Simulation summary

| compound | space group | system | theory | remark | computed band gap [eV] | experiment |
|---|---|---|---|---|---|---|
| Pb2SnTiS6 | Amm2 | - | HSEsol | - | 1.8 | - |
| beta-Si3N4 | P63/m | - | GFN1-xTB (tight binding) | - | 4.9 | Si3N4 (amorphous): band gap 5.0 eV (approximate value) |
| Zn4S3O | P3m1 | biaxial ε_∥ = -2%, (0001) plane | HSE06 | - | 1.8 | - |
| PtP2 | C2/c | - | HSEsol | doubtful: the step to a band edge, which was taken from another method's bands, may not hold here | 0.6 | - |
| SnPbS2 | P4/mmm | - | revPBE | - | 0.0 | SnPbS2 (Pnma): optical gap 1.05 eV |
| Al3PAs2 | P3m1 | +1.5% biaxial strain parallel to (11-20), zero out-of-plane strain | HSE06@PBE | - | 2.0 | - |
| TiNbRu2 | Fm-3m | - | optB88-vdW | - | 0.0 | - |
| ordered Zr0.25Ti0.75N | Pm-3m | - | PBE | - | 0.0 | - |
| AlRe3 | R-3m | - | BLYP | - | 0.0 | - |
| PtNiGe2 | Pmn21 | ε_[010] = -2%, uniaxial | PBE | - | 0.0 | - |
| ordered Na0.5Li0.5Ta0.5Nb0.5O3 | R3 | +3.6% strain along [0001], no Poisson relaxation | HSE06@PBE | - | 6.2 | - |
| HfTi2NbN4 | P2/m | - | rev-vdW-DF2 | - | 0.0 | - |